DFT results

α-quartz GeO<sub>2</sub>, Y replacing Ge, charge +2, spin 3/2, about C1 symmetry, nucleus: Ge with 4 O at 1.74 to 1.79 Å, 1.79 Å from the atom with the most spin
functional: r2SCAN on HSE06 geometries
remark: a lower, rearranged state exists; a state with opposed spins is lower; the ground state is unsure; the sign means little, as η is near 1
quadrupole coupling eQVzz/h of ⁷³Ge: 10.2 MHz